Crystal  Symmetry  Case  experiment  Method  Remark  Calculated bandgap [eV]
RbAlHf₂S₄O₂  Cmmm  -  -  revPBE  -  0.67
W2HfMoS4Se4  Pm  -  -  optB86b-vdW  -  0.00
InGaSe2  P-3m1  sheet, 4 layers  -  PBEsol+D3(BJ)  -  0.60
hcp Li  P6₃/mmc  (0001) surface, 12.7 Å thick  bulk Li (phase not stated): band gap = 0 eV (a metal, no gap)  DFT-PBE  -  0.00
HfSnSe₂Te₂  P2/m  two-dimensional structure, 1 monolayer  -  DFT-r2SCAN  -  0.00
hcp Y  -  -  band gap = 0 eV (α, a metal, no gap)  vdW-DF-C09  -  0.00
InAs  -  (110) film, about 9 Å thick, with N for the outermost As  -  HSE06@PBE  doubtful: the gap is so narrow that the bands may be crossed or inverted  0.10
K₂PtSi₂  P3̄m1  (112̄0) surface, 8.6 Å thick  -  DFT-HSE06  doubtful: the cells may differ in a second way, such as a distortion that only some of them made, so their differences needn't come from the stated change  0.19